{"compound": "ScNi₅Al₄", "space_group": "#123", "method": "PBEsol", "formation energy [eV/atom]": -0.63}
{"compound": "NbNi₂", "space_group": "#71", "method": "r2SCAN+rVV10", "formation energy [eV/atom]": -0.22}
{"compound": "Au2AgSi", "space_group": "R-3m", "method": "MACE-MPA-0 (machine-learned potential)", "remark": "doubtful: it relaxed to a cell whose proportions differ from the given one's by over 8%", "formation energy [eV/atom]": 0.07}
{"compound": "Pd₃TeS₅", "space_group": "#8", "method": "LAK", "remark": "doubtful: it includes the strain energy of another functional's geometry", "formation energy [eV/atom]": -0.19}
{"compound": "ZnH₂CdO₂Cl₂", "space_group": "#156", "method": "BEEF-vdW", "formation energy [eV/atom]": -1.14}
{"compound": "Ca₃Sc₂Os", "space_group": "#123", "method": "r2SCAN+SOC", "formation energy [eV/atom]": -0.10}
{"compound": "Ga₆PAs₃Sb₂", "space_group": "#156", "method": "PBEsol", "formation energy [eV/atom]": -0.21}
{"compound": "PbWO₄", "space_group": "#63", "method": "r2SCAN+rVV10", "remark": "doubtful: it includes the strain energy of another functional's geometry", "formation energy [eV/atom]": -2.08, "experimental value": "PbWO4 (I41/a): formation enthalpy = -1121 kJ/mol (298 K)"}